First-principles data

r2SCAN predicts that NbFeNiRu (Pmmm) has an absorptive part of the interband relative permittivity at 0.5 eV of 36, an absorptive part of the interband relative permittivity at 0.75 eV of 31, an absorptive part of the interband relative permittivity at 1 eV of 35, an absorptive part of the interband relative permittivity at 1.25 eV of 39, an absorptive part of the interband relative permittivity at 1.5 eV of 39 and an absorptive part of the interband relative permittivity at 2 eV of 44. r2SCAN gives Sc4NiPt2Zn (R-3m) an absorptive part of the interband relative permittivity at 0.5 eV of 71, an absorptive part of the interband relative permittivity at 0.75 eV of 34, an absorptive part of the interband relative permittivity at 1 eV of 18, an absorptive part of the interband relative permittivity at 1.25 eV of 10, an absorptive part of the interband relative permittivity at 1.5 eV of 7.6 and an absorptive part of the interband relative permittivity at 2 eV of 6.7. r2SCAN predicts that BaRuAl₃ (Pm3̄m) has an absorptive part of the interband relative permittivity at 0.5 eV of 6.7, an absorptive part of the interband relative permittivity at 0.75 eV of 6.1, an absorptive part of the interband relative permittivity at 1 eV of 6.1, an absorptive part of the interband relative permittivity at 1.25 eV of 6.4, an absorptive part of the interband relative permittivity at 1.5 eV of 6.5 and an absorptive part of the interband relative permittivity at 2 eV of 9.4. r2SCAN predicts that IrCuZn₂ (I4/mmm) has an absorptive part of the interband relative permittivity at 3 eV of 9.3 and an absorptive part of the interband relative permittivity at 5 eV of 8.0. r2SCAN gives Ti5GaAl4 (P4/mmm) an absorptive part of the interband relative permittivity at 0.5 eV of 44, an absorptive part of the interband relative permittivity at 0.75 eV of 29, an absorptive part of the interband relative permittivity at 1 eV of 20, an absorptive part of the interband relative permittivity at 1.25 eV of 19, an absorptive part of the interband relative permittivity at 1.5 eV of 18 and an absorptive part of the interband relative permittivity at 2 eV of 16. r2SCAN predicts that Ru₂CuZn (P4mm) has an absorptive part of the interband relative permittivity at 3 eV of 28 and an absorptive part of the interband relative permittivity at 5 eV of 6.7. r2SCAN gives W3CrB2 (Fmm2) an absorptive part of the interband relative permittivity at 3 eV of 21 and an absorptive part of the interband relative permittivity at 5 eV of 13. r2SCAN gives V₅Mo₂ (C2/m) an absorptive part of the interband relative permittivity at 0.5 eV of 147, an absorptive part of the interband relative permittivity at 0.75 eV of 61, an absorptive part of the interband relative permittivity at 1 eV of 38, an absorptive part of the interband relative permittivity at 1.25 eV of 30, an absorptive part of the interband relative permittivity at 1.5 eV of 29 and an absorptive part of the interband relative permittivity at 2 eV of 28.